DFT results

Task: estimate the harmonic transition-state theory on RPBE//rev-vdW-DF2 result for H₂* → 2 H* on F-precovered Ir(211) (14.6 F/nm²) (1.09 nm² surface supercell) (remark: the layer has a lower arrangement that the search missed; the layer rearranges into a higher form than its reference, and a lower one may exist; getting through the layer probably has a higher barrier).
Answer: log10 of the forward rate constant in s⁻¹ (200 °C) 3.1, log10 of the forward rate constant in s⁻¹ (300 °C) 4.2, log10 of the forward rate constant in s⁻¹ (400 °C) 5.0 and log10 of the reaction probability per collision from the gas (300 °C, if the layer doesn't block it) -7.8

Q: What does harmonic transition-state theory on r²SCAN+rVV10//rev-vdW-DF2 give for SiH₃CH₃* scission to SiH₂CH₃* + H* over Ni-terminated δ-phase Ni₂Si (100) (lattice axes b < a < c) carrying 2.9 preadsorbed CH₂CHCH₂ per nm² (1.05 nm² surface supercell) (remark: the same calculation in rev-vdW-DF2 missed its lab check on clean surfaces' barriers; the layer rearranges into a higher form than its reference, and a lower one may exist)?
A: The log10 of the forward rate constant in s⁻¹ (200 °C) is 13.0, the log10 of the forward rate constant in s⁻¹ (300 °C) is 13.1, the log10 of the forward rate constant in s⁻¹ (400 °C) is 13.1, the log10 of the backward rate constant in s⁻¹ (300 °C, per site at unit coverages) is 11.4 and the log10 of the reaction probability per collision from the gas (300 °C, if the layer doesn't block it) is 0.0.

Task: estimate the harmonic transition-state theory on r²SCAN+rVV10//rev-vdW-DF2 result for the reaction Ta(NH2)I4* → Ta(NH2)I3* + I* on N-terminated ε-TaN(10-11) (remark: the same calculation in rev-vdW-DF2 missed its lab check on barriers).
Answer: log10 of the forward rate constant in s⁻¹ (200 °C) 11.7, log10 of the forward rate constant in s⁻¹ (300 °C) 11.8, log10 of the forward rate constant in s⁻¹ (400 °C) 11.9 and log10 of the backward rate constant in s⁻¹ (300 °C, per site at unit coverages) -0.3

Task: estimate the harmonic transition-state theory on optB88-vdW//rev-vdW-DF2 result for the reaction TiCpCl3* → TiCl3* + (Cp)* on Al-terminated Al3Ti(110) precovered with 17.1 H per nm² (1.4 nm² surface supercell) (remark: the same calculation in rev-vdW-DF2 missed its lab check on clean surfaces' barriers; the layer rearranges into a higher form than its reference, and a lower one may exist; the search may have missed a lower arrangement of the layer; the path may rise further; only an estimate, as no saddle converged; may be too fast, as any rise to the separated fragments isn't counted).
Answer: log10 of the forward rate constant in s⁻¹ (200 °C) -0.7, log10 of the forward rate constant in s⁻¹ (300 °C) 1.7 and log10 of the forward rate constant in s⁻¹ (400 °C) 3.3

Q: What does harmonic transition-state theory on r²SCAN+rVV10//rev-vdW-DF2 give for the reaction Ni(dmap)* → Ni* + dmap* on Al-terminated Ni2Al3(10-11) (dmap: 1-dimethylamino-2-propoxide) (remark: the same calculation in rev-vdW-DF2 missed its lab check on barriers; an earlier saddle may be higher)?
A: The log10 of the forward rate constant in s⁻¹ (200 °C) is 2.9, the log10 of the forward rate constant in s⁻¹ (300 °C) is 4.6, the log10 of the forward rate constant in s⁻¹ (400 °C) is 5.8 and the log10 of the backward rate constant in s⁻¹ (300 °C, per site at unit coverages) is 7.9.

Q: What does harmonic transition-state theory on optB88-vdW//rev-vdW-DF2 give for the surface reaction CH₃CH₂I_ads → CH₂CH₂I_ads + H_ads on Mo(110) with 10.7 × 10¹⁴ cm⁻² of preadsorbed CO (1.12 nm² surface supercell) (remark: the same calculation in rev-vdW-DF2 missed its lab check on clean surfaces' barriers; the barrier may be too high, as the path starts above the reactants' lowest state; further bonds break past the saddle)?
A: The log10 of the forward rate constant in s⁻¹ (200 °C) is 0.8, the log10 of the forward rate constant in s⁻¹ (300 °C) is 2.8, the log10 of the forward rate constant in s⁻¹ (400 °C) is 4.2, the log10 of the backward rate constant in s⁻¹ (300 °C, per site at unit coverages) is 12.7 and the log10 of the reaction probability per collision from the gas (300 °C, if the layer doesn't block it) is -11.6.

Q: What does harmonic transition-state theory on optB88-vdW//rev-vdW-DF2 give for the bond-breaking step that turns adsorbed CH₂CHCC into adsorbed CHCHCC plus hydrogen adatom on Al/Ru-terminated RuAl(110) (remark: the same calculation in rev-vdW-DF2 missed its lab check on barriers)?
A: The log10 of the forward rate constant in s⁻¹ (200 °C) is 11.5, the log10 of the forward rate constant in s⁻¹ (300 °C) is 11.8, the log10 of the forward rate constant in s⁻¹ (400 °C) is 12.1 and the log10 of the backward rate constant in s⁻¹ (300 °C, per site at unit coverages) is 8.4.

Task: estimate the harmonic transition-state theory on optB88-vdW//rev-vdW-DF2 result for the reaction Ru(cymene)(chd)* → Ru(cymene)* + chd* on Ru(0001) precovered with 7.5 O per nm² (1.59 nm² cell, chd: 1,3-cyclohexadiene, cymene: p-cymene) (remark: the same calculation in rev-vdW-DF2 missed its lab check on clean surfaces' barriers; includes a transfer of charge that depends on the cell, and is probably overstated; the path may rise further; only an estimate, as no saddle converged; may be too fast, as any rise to the separated fragments isn't counted).
Answer: log10 of the forward rate constant in s⁻¹ (200 °C) 3.0, log10 of the forward rate constant in s⁻¹ (300 °C) 4.6 and log10 of the forward rate constant in s⁻¹ (400 °C) 5.8